Computed values

Crystal & Space group & System & Functional & Remark & Result \\
\hline
iron trigallide (FeGa3) & P42/mnm & (100)-oriented surface, 9.3 Å slab & PBEsol & doubtful & calculated band-gap energy 0.00 eV \\
AlGaP2(11-20) surface & R3m & 7.7 Å slab & HSE06@PBE & - & ionization energy 6.01 eV \\
Mo3Ta2 & Fmmm & - & PBE & - & lowest optical-branch frequency at the BZ center (negative for an imaginary mode) 80.11 1/cm \\
In3GaSe4 & Pm & - & PBE+D3(BJ) & - & length of lattice vector a 6.870 Å; b 3.960 Å; lattice parameter c 8.517 Å; interaxial angle β in the conventional cell 105.8 deg \\
yttrium chloride (YCl3) & C2/m & sheet, 1L nanosheet & PBE+D3(BJ) & - & electron affinity (EA) 3.36 eV \\
GeN4O2Si2Ti & P1 & - & revPBE & doubtful & hole effective mass (harmonic mean over directions) 2.584 m_e \\
CoFe2Rh(110) surface & P4/mmm & 4.1 Å slab & PBEsol & - & surface energy σ 2.34 J/m² \\
Cd2HgSeTe2 & P3m1 & V_Se^0, 24-atom supercell, referenced to the pure elements & PBEsol & - & formation energy E_f 2.59 eV \\